Simulation summary

[RPBE] 4-atom Al cluster on TiN(111) capped by 1 ML F occupying the N sites of the following layer, lowest-energy structure found, unreacted with the surface (remark: the same calculation in r2SCAN+rVV10 missed its lab check; the intact adatom is only metastable; rests on an intact structure that is metastable against reacting with the surface; an idealized termination): Eb = [n E_adatom/slab − E_cluster/slab − (n − 1) E_slab]/n = 0.49 eV, energy cost of splitting off one atom as an isolated adatom = 1.07 eV
[r²SCAN+rVV10] yttrium-doped HfO₂ in the polar Pca2_1 phase, Y on 12.5% of cation sites with compensating V_O on 3.12% of O sites, (111) epitaxial film, biaxial strain of -2%, alloy modelled by one Hf₂₈Y₄O₆₂ SQS, spatially uniform switching via a tetragonal structure (remark: not checked against measurements; the tetragonal structure is distorted; the reversed state isn't stable): barrier to the t-phase = 44.9 meV per formula unit
[rev-vdW-DF2] elementary step C2* → 2C* on the (100) facet of Ir (remark: not checked against measurements): reaction energy with each species adsorbed separately = -1.23 eV
[PBE0-D3(BJ)/SMD//B3LYP-D4] the aqueous cleavage of the Si-O bond of Si(CH2CH2CF3)(CH3)2-OSiH3 (a cluster model of a silylated oxide or low-k film) by water (helped by H3PO4), 3 further explicit waters, etchant at 1 mol/L, direct path with no adduct (remark: this method missed its lab check): largest free energy barrier at 25 °C measured from the reactants or any preceding minimum = 105.8 kJ/mol, base-10 logarithm of the per-bond Eyring rate in s⁻¹ at 25 °C and an etchant concentration of 1 mol L⁻¹ = -5.7
[DFT (r2SCAN)] amorphous In-Zn-O with In:Zn = 1:3, O atom (bonded to 1 In and 3 Zn; 3.14 Å from the defect) at an O vacancy with one H 2.4 Å away (charge -1; as H on metal; the missing O was bonded to 1 In and 3 Zn; the metals nearest to the vacant site are In at 1.7 Å, Zn at 1.8 Å, Zn at 2.0 Å, Zn at 2.3 Å and In at 3.3 Å) (remark: such values missed their lab check; a learned potential made the glass; it may ionize in a larger cell; metals trap two of the electrons, and in HSE06 such forms are almost never as stable as charge +1): C_Q(¹⁷O) = -2.28 MHz, electric-field-gradient (EFG) asymmetry η = 0.66
[optB88-vdW//rev-vdW-DF2] reaction [CH3][N]1[SiH]2[N]([CH3])[C]12[CH3]* → cyclo[C(CH3)N(CH3)SiHN(CH3)]* on Ni/Si-terminated NiSi(010) (axes b < a < c) (remark: not checked against measurements; a pose with a barely broken bond is lower): reaction energy with each species adsorbed separately = -0.09 eV
[HSE06 on r²SCAN geometries] a-InGaZnO (In:Ga:Zn = 5:1:6), O atom (bonded to 1 In and 3 Zn; 3.81 Å from the defect) at interstitial H (charge +1; as a hydroxyl; nearest metals Zn at 2.4 Å, Zn at 2.4 Å, In at 2.6 Å, Ga at 2.7 Å and In at 2.9 Å) (remark: such values missed their lab check; a learned potential made the glass): C_Q(¹⁷O) = 1.93 MHz
[ωB97M-V/SMD//B3LYP-D4] rupture of the Si–N linkage of Si(OH)₃–NHSi(NH₂)₃ (a molecular model of silicon nitride) on reaction with the F⁻ ion in water, 3 additional explicit water molecules, 1 M etchant, associative mechanism (remark: this method missed its lab check; ωB97M-V's Si-N barriers are far below those from measured etch rates): largest free energy barrier at 25 °C measured from the reactants or any preceding minimum = 72.2 kJ/mol, base-10 logarithm of the per-bond Eyring rate in s⁻¹ at 25 °C and an etchant concentration of 1 mol L⁻¹ = 0.1, log_10 of the per-bond second-order Eyring rate constant (M⁻¹ s⁻¹) at 25 °C in the dilute limit = 0.1
[DFT (r2SCAN)] α-quartz SiO₂ (No. 154), carbon incorporated on the oxygen sublattice paired with phosphorus incorporated on the silicon sublattice (CO–PSi), N↑ − N↓ equivalent to 0 μB at q = +3 and 1 μB at q = +2 (remark: one charge is never the lowest (negative U); the pair isn't bound at some charges; an unsure charge correction; such values missed their lab check): relaxation energy in charge state +3, from the equilibrium geometry of charge state +2 = 1.62 eV, relaxation energy in charge state +2, from the equilibrium geometry of charge state +3 = 2.76 eV
[binary-encounter-Bethe (BEB) theory on Hartree-Fock orbitals with an ωB97M-V threshold] gaseous NiH(iPr-amd), name: (N,N'-diisopropylacetamidinato)hydridonickel (remark: not checked against measurements; its ionization threshold is unsure): total electron-impact ionization cross section at 50 eV = 24.6 Å², total electron-impact ionization cross section at 70 eV = 26.5 Å², total electron-impact ionization cross section at 100 eV = 26.3 Å², total electron-impact ionization cross section at 200 eV = 21.5 Å², total electron-impact ionization cross section at 500 eV = 13.1 Å², total electron-impact ionization cross section at 1000 eV = 8.05 Å²
[PBEsol ΔSCF on HSE06 geometries] Si(001)–SiO₂ interface subjected to a biaxial compression of 1.5%, Si atom (bonded to 4 O at 1.60 to 1.62 Å; bonded to the added O; 0.3 Å into the Si from the interface) at interstitial O (charge 0; 0.1 Å into the Si from the interface) in a stack (remark: atoms' shifts narrowly missed their lab check; one small model of the interface; the frozen core made Si's shifts 12% too large in test molecules): Si 2p core-level shift relative to the mean binding energy inside defect-free Si = 2.89 eV, ΔE_init(Si 2p) relative to the mean binding energy inside the defect-free Si = 1.25 eV, Si 2p BE shift due to core-hole screening, relative to the mean line inside the Si in the absence of the defect = 1.64 eV
[hybrid DFT (HSE06)] cubic Y₂O₃, zinc incorporated on the yttrium sublattice (ZnY), Y site, CN = 6 (O), d_avg = 2.28 Å, M = 1 μB (q = 0), 0 μB (q = -1) (remark: the same atoms are lower as another defect; such values missed their lab check): 0 K emission peak width (FWHM) for capture of a CBM electron by the 0 charge state = 0.55 eV